Compound	Symmetry	Case	Theory	Conduction band minimum below the vacuum level [eV]
cubic RbMnCl$_3$	Pm-3m, cubic	(211) surface plane, top layer half a plane of Cl, then RbMnCl, from the bulk band edges	DFT-HSE06	2.8
ABW-type LiZnPO$_4$·H$_2$O	-	(110) surface plane, top layer H, then O, half a plane of Li$_2$H$_4$, O, O, H and ZnPO$_2$, from the bulk band edges	DFT-HSE06	1.7
orthorhombic CuMgVO$_4$	Cmcm, orthorhombic	(010) surface plane, top layer 2 O, then Cu, from the bulk band edges	DFT-r2SCAN	4.5
BaHfSi3O9	P-6c2	(0001) surface, a half-occupied layer of BaHf termination above 3 O, from the bulk band edges	DFT-r2SCAN	-1.6
rhombohedral VFe$_4$AlSi$_2$	R-3m, rhombohedral	(11-20) surface plane, top layer VFe$_4$AlSi$_2$, then VFe$_4$AlSi$_2$, from the bulk band edges	DFT-HSE06	3.4
orthorhombic Zn$_3$V$_2$O$_8$	Cmce, orthorhombic	(010) surface plane, top layer half a plane of ZnO$_2$, then VO$_2$, from the bulk band edges	DFT-r2SCAN	4.7
delafossite AgInO2	R-3m	(11-20) surface, ending in AgInO2 over AgInO2, from the bulk band edges	DFT-HSE06	4.1
Ag2TiO3	C2/c	(110) surface, ending in Ag over O, from the bulk band edges	DFT-HSE06	4.0
CaGa2As2O7	R32	(10-14) surface, ending in O over Ga, O and O, from the bulk band edges	DFT-r2SCAN	1.9
orthorhombic BaCu$_3$O$_4$	Cmmm, orthorhombic	(001) surface plane, top layer half a plane of Ba, then Cu$_3$O$_4$, from the bulk band edges	DFT-HSE06	0.1
monoclinic Ga$_4$SnO$_8$	C2/m, monoclinic	(20-1) surface plane, top layer O, then Ga, from the bulk band edges	DFT-HSE06	5.8
triclinic SrMn$_2$(PO$_4$)$_2$	P-1, triclinic	(100) surface plane, top layer Sr, then Mn, from the bulk band edges	r2SCAN+U	1.5
Zn3Sb4O6F6	I-43m	(110) surface, ending in Sb over O2F (out of O2F2) and ZnSb2O2, from the bulk band edges	DFT-r2SCAN	2.8
zinc-blende AlP	F-43m, cubic	(100) surface plane, top layer half a plane of Al, then P, from the bulk band edges	DFT-HSE06	3.7
cubic BaF$_2$	Fm-3m, cubic	(110) surface plane, top layer BaF$_2$, then BaF$_2$, from the bulk band edges	DFT-HSE06	-0.7
trigonal LaMnSbO$_6$	P312, trigonal	(0001) surface plane, top layer half a plane of La, then 3 O, from the bulk band edges	r2SCAN+U	1.8